Simulation summary

tetragonal Al$_2$As$_4$BeSi (I$\bar{4}$2m, #121) / DFT (PBEsol) (remark: doubtful) / total (electronic + ionic) dielectric constant 11.9
tetragonal Ga$_2$S$_2$Te (I4$_1$md, #109), biaxial ε$_∥$ = -0.75%, (110) plane / DFT (r2SCAN) / total (electronic + ionic) dielectric constant 8.4
tialite (Al$_2$O$_5$Ti), +1.5% biaxial strain in (100), no Poisson relaxation / DFT (r2SCAN) / total (electronic + ionic) dielectric constant 17.8
trigonal AgH$_6$Rb$_2$Rh (P$\bar{3}$m1, #164), -4.5% biaxial strain in (0001), no Poisson relaxation / DFT (PBEsol) / total (electronic + ionic) dielectric constant 8.1
α-PbO2-type SnO2 (Pbcn), +1.6% biaxial strain in the (001) plane / DFT (PBEsol) (remark: doubtful) / total (electronic + ionic) dielectric constant 13.5; vs experimental value: unstrained SnO2 (P42/mnm): static permittivity 9 (ceramic)
MgCdZn2TeSe3 (Cm), +0.75% shear strain between [010] and [001] / DFT (PBEsol) (remark: doubtful) / total (electronic + ionic) dielectric constant 10.1
tetragonal NaPPtS$_4$ (I4/mcm, #140), pressurized to 1 GPa / DFT (PBEsol) / total (electronic + ionic) dielectric constant 8.1
Sr2SiO4 (Fddd) / DFT (r2SCAN) / total (electronic + ionic) dielectric constant 8.2
rhombohedral CsSeTeY (R3m, #160) / DFT (PBEsol) / total (electronic + ionic) dielectric constant 13.2
LiZnPO4 (I-4) / DFT (PBEsol) / total (electronic + ionic) dielectric constant 5.9
orthorhombic Al$_4$BaS$_4$Se$_4$Sr (C222, #21) / DFT (r2SCAN) / total (electronic + ionic) dielectric constant 8.3
hexagonal AgAlO$_2$ (P6$_3$/mmc, #194), biaxial ε$_∥$ = +0.75%, (11$\bar{2}$0) plane / r2SCAN+D3(BJ) / total (electronic + ionic) dielectric constant 10.1
AgBiF4 (P4/mmm) / DFT (r2SCAN) (remark: doubtful: two programs disagree under PBEsol) / total (electronic + ionic) dielectric constant 52.3
monoclinic Bi$_2$ClInS$_4$ (C2/m, #12) / DFT (r2SCAN) / total (electronic + ionic) dielectric constant 35.8
cubic O$_4$Y$_2$Zn (Fd$\bar{3}$m, #227) / DFT (PBEsol) / total (electronic + ionic) dielectric constant 17.8
monoclinic Au$_2$MgSe$_2$SiTe$_2$ (C2, #5) / DFT (PBEsol) / total (electronic + ionic) dielectric constant 14.3